First-principles data

Task: estimate the r2SCAN result for MgGeO3 [C2/m].
Answer: electronic permittivity by r2SCAN 3.19

Task: estimate the r2SCAN result for Mg2V3S5 [C2/c].
Answer: magnetic moment 0.00 μB/atom

Q: What does PBEsol give for Nb3Fe2Co4Al3 [P-3m1]?
A: The formation energy is -0.41 eV/atom.

Q: What does r2SCAN+rVV10 give for CuSbTeSe [P3m1]?
A: The formation energy is -0.13 eV/atom.

Q: What does HSE06 give for SrCa2Fe2O5Cl2 [I4/mmm]?
A: The theoretical band gap is 3.67 eV.

Task: estimate the r2SCAN+DMFT at 600 K, paramagnetic result for Ti4VO5 [C2/m] (double counting: following, bands: r2scan, kelvin: 600).
Answer: paramagnet's gap by DMFT 0.0 eV, lasting local moment by DMFT 1.04 μB and instantaneous local moment by DMFT 1.93 μB

Task: estimate the r2SCAN result for a (110)-oriented Zr3O3N2 surface [Cmcm].
Answer: ionization potential 5.55 eV

Q: What does r2SCAN+rVV10 give for SrSiN2 [P21/c]?
A: The magnetic moment is 0.00 μB/atom.

Q: What does r2SCAN give for ScB [Pmmm]?
A: The largest atomic moment is 0.74 μB, the magnetisation is 0.00 T, the size of the spin polarisation at Fermi level is 0.00 % and the lead of parallel spins over the best other order is -9 meV per magnetic atom.

Q: What does r2SCAN+U give for Mn2HfF12 [R-3]?
A: The mass that the first step gives off as F2 is 7.4 %.

Task: estimate the r2SCAN result for Ba5B29O4 [P21/c].
Answer: formation energy -0.91 eV/atom

Q: What does r2SCAN+rVV10 give for ScAlP2 [Pmn21]?
A: The formation energy is -1.19 eV/atom.

Task: estimate the r2SCAN result for Cu2ZnO2 [P1].
Answer: formation energy -0.82 eV/atom

Q: What does r2SCAN give for SrMg4O5 [Cmc21]?
A: The magnetic moment is 0.00 μB/atom.

Q: What does r2SCAN+U give for CuMgV2O6 [Pca21] (remark: the magnetic order is undecided)?
A: The magnetic moment is 0.10 μB/atom.

Task: estimate the r2SCAN result for Sr2ZrReO6 [I4/m].
Answer: volume 13.3 Å³/atom

Task: estimate the PBEsol+DMFT at 600 K with a fixed double counting result for FeCuAlGe [F-43m] (double counting: fixed, bands: pbesol, kelvin: 600).
Answer: magnetic ions' share of the states at the poorer edge of the gap by DMFT, taken as 0 if there is no gap or a wide band sets it 0.00 %

Task: estimate the r2SCAN result for PtCrTe2 [C2/m] (remark: the magnetic order is undecided).
Answer: largest atomic moment 3.79 μB, magnetisation 0.48 T and size of the spin polarisation at Fermi level 60 %

Q: What does AMSET (on r2SCAN's bands) give for Te2S4 [C2/m] (light: 520, lifetime: 1, gap: HSE06, bands: semilocal)?
A: The mobility of electrons in the cell is 32.9 cm²/(V s) and the mobility of holes in the cell is 28.6 cm²/(V s).

Q: What does r2SCAN+rVV10 give for AgBiRuO4 [P-1]?
A: The density is 8.82 g/cm³, the energy above competing phases is 51 meV/atom, the cohesive energy is 4.43 eV/atom and the states at Fermi level is 0.15 per eV per atom.

Q: What does r2SCAN+rVV10 give for InHfPSe6 [P-1]?
A: The magnetic moment is 0.00 μB/atom.

Q: What does r2SCAN give for the (001) surface of WNiBe [Pnma] (no spin)?
A: The work function is 4.36 eV.

Q: What does r2SCAN give for BaMnTaN3 [Cc]?
A: The density is 6.99 g/cm³, the energy above competing phases is 12 meV/atom and the cohesive energy is 5.70 eV/atom.

Task: estimate the r2SCAN+rVV10 result for CdAlSbSe [Cc].
Answer: density 4.97 g/cm³, energy above competing phases 38 meV/atom and cohesive energy 3.12 eV/atom